First-principles data

a free-standing (210) film of 8 cation layers cut from antipolar orthorhombic (Pbca) HfO2, indexed on a 10.0 × 5.2 × 5.0 Å cell, with 3 H2O taken up on each face per 73 Å² cell; one-shot HSE06 on r²SCAN+rVV10 orbitals and geometries (remark: the same calculation in r2SCAN+rVV10 missed its lab check); specific surface energy (mean of both faces, relative to the crystal and free H2O at 0 K) 0.47 J m⁻²; binding energy per adsorbed H₂O relative to the pristine film (negative for favorable binding) -1.792 eV
aqueous [Rh(NH₃)(H₂O)₅]³⁺ ion, octahedral, singlet; ωB97M-V/SMD//B3LYP-D4 with no outer waters; intrinsic atomic orbital (IAO) charge of the Rh atom 1.40 e; intrinsic atomic orbital charge on the ammonia ligand 0.40 e; mean net charge per inner-sphere water molecule in the intrinsic atomic orbital basis 0.24 e; charge of the most positive hydrogen atom in the intrinsic atomic orbital basis 0.457 e
isolated La atom dissolved in compacted a-SiO₂, charge +1, mean over cells; r²SCAN+rVV10 on r²SCAN geometries (remark: not checked against measurements; the glass is a bond-switching model); migration energy barrier to a distance of 10 Å, referenced to the lowest site 3.14 eV
Co/Ta(110), single adatom at a close-packed step; transition-state theory on RPBE with PBEsol's prefactor (remark: the same calculation in r2SCAN+rVV10 missed its lab check on barriers; functionals disagree on its spin; the prefactor is assumed, and may be tenfold off); frequency per pathway of exchange descent at the step edge at 25 °C 2.0 s⁻¹; frequency per pathway of exchange descent at the step edge at 100 °C 520 s⁻¹; frequency per pathway of exchange descent at the step edge at 250 °C 300000 s⁻¹; frequency per pathway of exchange descent at the step edge at 400 °C 1e+07 s⁻¹
Rh in Fm-3m, free-standing 1.21 nm thick (110) film, 9 atomic layers, with 9.8 H atoms/nm² adsorbed in an ordered layer on the top face, 300 K, current along [1-10]; r2SCAN (remark: not checked against measurements; magnetic here, unlike the bulk, perhaps spuriously; functionals differ widely on its moments); ballistic Landauer conductance per width 23.9 G₀/nm; G_ballistic/A 1.53 ×10¹⁵ S/m²; ratio of ballistic conductance per cross-sectional area to that of the bulk 0.661; fraction of bulk conductivity at the same constant scattering time 0.501; G↑/(G↑ + G↓) in the ballistic limit (↑ = majority spin) 52 %; ballistic conductance ratio G/G_clean (same crystallographic direction) 0.917
hydroxylated anatase TiO2(001), with 4.7 terminal OH per nm², surface Ti atom (bonded to 5 O, and to O of the adsorbate; 1.6 Å below the adsorbate-free surface's top heavy atom) beside intact adsorbed O3, coverage 0.78 per nm²; HSE06 ΔSCF on r²SCAN+rVV10 geometries (remark: the real surface's full reconstruction is left out; less sure for a transition metal in a compound); Ti 2p3/2 binding energy shift relative to the substrate peak -0.08 eV
amorphous In-Ga-O with In:Ga = 1:2, O atom (of a hydroxyl; neighbours Ga at 2.08 Å (which has 5 O), Ga at 2.13 Å (5 O), In at 2.20 Å (6 O); H at 1.000 Å; 1.0 Å from the defect) at interstitial H (charge +1; as a hydroxyl; nearest metals In at 2.5 Å, In at 2.5 Å, In at 2.7 Å, Ga at 2.7 Å and Ga at 2.7 Å), 1 eV broadening, energy scale calibrated to ZnO's measured peak; LAK with a full core hole on r²SCAN geometries (remark: such values missed their lab check; a learned potential made the glass); oxygen K-edge photoabsorption onset (defined by σ reaching 0.25 Mb) 533.68 eV; center of gravity of the O K-edge absorption from 528 to 548 eV 539.90 eV; photon energy of the 1st of 2 absorption maxima at the oxygen K edge 535.1 eV; O K-edge NEXAFS peak energy (2nd peak out of 2) 540.6 eV
reaction CuI* + Al* → AlI* + Cu* on Cu(111); optB88-vdW//rev-vdW-DF2 (remark: the same calculation in rev-vdW-DF2 missed its lab check; the saddle is only one stage's, and another may be higher; a lower minimum lies just before the saddle; DFT didn't follow the whole path; the top lies below the separated reactants or products); E_act vs. separately adsorbed reactants -0.15 eV